DFT results

Within r²SCAN, CaNi5In [R-3m] is found to have a density of states at the Fermi level of 0.63 per eV per atom.
Within r²SCAN, Pt2Cu5Al [Pbam] is found to have a density of states at the Fermi level of 0.24 per eV per atom.